Simulation summary

r2SCAN gives orthorhombic B16 Mo19 Si5 in #25 a net magnetic moment of 0.00 μB/atom. r2SCAN gives BiAl(BO3)2 in P63/m a net magnetic moment of 0.00 μB/atom.